First-principles data

r2SCAN gives VIrGa (Cmcm) a plasma frequency ω_p of 3.71 eV, a Fermi velocity v_F (rms) of 3.83 ×10⁵ m/s, a product of resistivity and mean free path of 14.9 ×10⁻¹⁶ Ω m², a minimum unscreened plasma frequency of 2.40 eV, a largest principal plasma frequency of 4.95 eV and a ρλ product along the best axis of 7.93 ×10⁻¹⁶ Ω m². r²SCAN+rVV10 predicts that Bi2 Mg1 Y1 (P4/nmm) has a plasma frequency ω_p of 4.03 eV, a Fermi velocity v_F (rms) of 8.02 ×10⁵ m/s, a product of resistivity and mean free path of 27.3 ×10⁻¹⁶ Ω m², a minimum unscreened plasma frequency of 1.98 eV, a largest principal plasma frequency of 4.73 eV and a ρλ product along the best axis of 20.5 ×10⁻¹⁶ Ω m². r2SCAN gives Bi1 Mg1 Pt6 (P4/mmm) a plasma frequency ω_p of 3.24 eV, a Fermi velocity v_F (rms) of 3.63 ×10⁵ m/s, a product of resistivity and mean free path of 19.2 ×10⁻¹⁶ Ω m², a minimum unscreened plasma frequency of 3.13 eV, a largest principal plasma frequency of 3.29 eV and a ρλ product along the best axis of 18.5 ×10⁻¹⁶ Ω m². r2SCAN predicts that Pt1 Sc2 Sn1 (P2_1/m) has a plasma frequency ω_p of 1.41 eV, a Fermi velocity v_F (rms) of 2.85 ×10⁵ m/s, a product of resistivity and mean free path of 75.1 ×10⁻¹⁶ Ω m², a minimum unscreened plasma frequency of 1.23 eV, a largest principal plasma frequency of 1.62 eV and a ρλ product along the best axis of 63.1 ×10⁻¹⁶ Ω m².